First-principles data

CaYCu [I4mm] / r²SCAN / ⟨V$_{Bader}$⟩(Ca) 17.8 Å3 / ⟨V$_{Bader}$⟩(Y) 29.4 Å3 / ⟨V$_{Bader}$⟩(Cu) 33.4 Å3
monoclinic Li$_{3}$Ce$_{2}$ScSe$_{6}$ [C2/m] / r²SCAN / V$_{zz}$ at the Sc nucleus -0.18 ×10²¹ V/m² / (V$_{xx}$ − V$_{yy}$)/V$_{zz}$ at the Sc site 0.48 / unsigned quadrupole coupling constant (QCC) of Sc 0.957 MHz / highest NQR transition frequency for Sc 0.200 MHz